| Formula | Space group | Case | Theory | Result |
|---|---|---|---|---|
| Ca$_{3}$Cu$_{2}$O$_{4}$Br$_{2}$ | I4/mmm | evaluated at temperature T = 300 K | r2SCAN+rVV10 | lattice thermal conductivity within one 100 nm grain (a) 4.8 W/(m K); lattice thermal conductivity within one 100 nm grain (b) 4.8 W/(m K); lattice thermal conductivity within one 100 nm grain (c) 0.61 W/(m K) |
| Bi$_{4}$Te$_{3}$Se$_{3}$ | R3m | - | HSE06 with spin–orbit coupling | undoped Seebeck coefficient with scattering by density of states (300 K) -193 μV/K; undoped Seebeck coefficient with scattering by density of states (600 K) -172 μV/K; undoped Seebeck coefficient with scattering by density of states (900 K) -143 μV/K |
| AgAlP2S6 | C2 | - | r2SCAN+rVV10 and r2SCAN | elastic constant (C44) 7.2 GPa; elastic constant (C55) 8.4 GPa; elastic constant (C66) 39.3 GPa; elastic constant (C15) 0.5 GPa; elastic constant (C25) -1.1 GPa; elastic constant (C35) -0.3 GPa |
| AgAuS$_{4}$ | P2/c | evaluated at temperature T = 600 K | r2SCAN | cubic forces at classical thermal displacements percent of harmonic 26; four phonon percent of heat carrying phonons scattering 25; tunnelling percent of conductivity 16 |